{"formula": "P-4m2 InGaSb2(100) [zincblende (110)] on F-43m AlP(110)", "xc": "r²SCAN+rVV10 with HSE06 band edges", "valence band discontinuity ΔEv (positive if higher in InGaSb2) [eV]": 1.20, "conduction band discontinuity ΔEc (positive if higher in InGaSb2) [eV]": -0.96}
{"formula": "orthorhombic Ag2BaSnS4(001)/monoclinic La2SiO5(100)", "xc": "r²SCAN+rVV10", "work of separation (WoS) [J/m2]": 0.66, "d_min (film–substrate) [Å]": 2.53, "interface dipole barrier [eV]": 1.08}
{"formula": "GaN covered by a-Si0.6Zr0.4O1.45N0.36", "xc": "r²SCAN with hybrid band edges", "remark": "a learned potential made the glass; this method failed a lab check: barrier for electrons", "ΔEc (Si0.6Zr0.4O1.45N0.36 relative to GaN) [eV]": 2.328}
{"formula": "cubic MgS(100)/monoclinic ZnV2O6(201)", "xc": "r²SCAN+rVV10", "work of separation (WoS) [J/m2]": 0.37, "d_min (film–substrate) [Å]": 2.07, "interface dipole barrier [eV]": -0.51}
{"formula": "Re(0001) on top of β-silicon nitride-type Si3N4(10−10)", "xc": "r²SCAN+rVV10", "remark": "this method failed its lab check", "interfacial cleavage energy [J/m2]": 2.53, "Wad (capped at 2γ_metal) [J/m2]": 2.53, "equilibrium contact angle [deg]": 102}
{"formula": "Re(0001) on top of MoO2(100)", "xc": "r²SCAN+rVV10", "interfacial cleavage energy [J/m2]": 2.11, "Wad (capped at 2γ_metal) [J/m2]": 2.11, "equilibrium contact angle [deg]": 110, "interfacial distance [Å]": 1.66}
{"formula": "cubic Pd(111)/hexagonal Ti2GaC(0001)", "xc": "r²SCAN+rVV10", "work of separation (WoS) [J/m2]": 5.70, "d_min (film–substrate) [Å]": 2.37, "work function of Pd minus that of Ti2GaC [eV]": 0.54}
{"formula": "Fm-3m Pt(111) on P63mc PbI2(0001) [4H polytype]", "xc": "r²SCAN+rVV10 with HSE06 band edges", "remark": "this method failed a lab check: a barrier's change between two metals on one substrate", "φBp [eV]": 1.80}
{"formula": "YC2 on N-terminated diamond(111)", "xc": "r²SCAN with HSE06 band edges", "remark": "this method failed its lab check", "φBn [eV]": 0.49, "φBp [eV]": 4.80}
{"formula": "Er5Si3 on a Ge(100) substrate", "xc": "r²SCAN with HSE06 band edges", "remark": "4f levels left out", "φBn [eV]": 0.26, "φBp [eV]": 0.39}
{"formula": "MoIr3 on a GaP(100) substrate", "xc": "DFT (r2SCAN)", "specific interfacial energy [J/m2]": 1.35}
{"formula": "rhombohedral MgPSe3(0001) deposited on InSe(0001) [P-6m2]", "xc": "r²SCAN+rVV10 with HSE06 band edges", "valence band discontinuity ΔEv (positive if higher in MgPSe3) [eV]": -0.85, "conduction band discontinuity ΔEc (positive if higher in MgPSe3) [eV]": 1.05}